Calculated properties

[PBE0@PBE] tetragonal Cd2MgS2Se (I-4m2, no. 119): calculated minimum direct band gap = 3.010 eV
[r²SCAN] B4 zinc(II) oxide: calculated energy gap = 1.27 eV; vs expt.: band gap = 3.3 eV (hexagonal)
[PET-OMAD-S (machine-learned potential)] trigonal Ga3P2Sb (P3m1, no. 156): elastic tensor component C44 = 32.74 GPa, Poisson's ratio (Voigt–Reuss–Hill average) = 0.269, Vickers hardness HV from an empirical formula = 5.447 GPa, longitudinal wave speed cL in a polycrystal = 4.878 km s⁻¹, vt (polycrystal) = 2.742 km s⁻¹, elastic Debye temperature θD = 321.0 K
[revPBE] tetragonal cesium superoxide (I4/mmm, no. 139): calculated energy gap = 0.00 eV